{"compound": "bare 4H-SiC(11-20)", "system": "surface C atom (bonded to 3 Si, and to Si of the adsorbate; 0.1 Å above the adsorbate-free surface's top heavy atom) beside reacted SiMe3Cl (split into C2H6ClSi (on C and Si) and CH3 (on Si)), areal coverage of 0.93 per square nanometer", "method": "r²SCAN+rVV10", "remark": "other products may be lower", "shortest bond length C-Si [Å]": 1.84, "longest bond length C-Si [Å]": 1.95, "bond length C-Si (to the adsorbate) [Å]": 1.86}